Computed values

Crystal	Method	Remark	Hopping barrier along the easiest diffusion direction [eV]
a single W adatom on Ru(0001) with Pt in a quarter of its top layer	RPBE	not checked against measurements; the added element's arrangement is assumed	1.232
a single In adatom on bare tetragonal W2N(001), of the β-Mo2N type	rev-vdW-DF2	the same calculation in r2SCAN+rVV10 missed its lab check on barriers; the surface is metastable, as it has a lower form	0.653
Fe/Ir(111) (single adatom)	r2SCAN+rVV10	this method missed its lab check on barriers	0.251
one Ti adatom on the Co(0001) surface biaxially compressed by 1.5%	r2SCAN+rVV10	not checked against measurements	0.099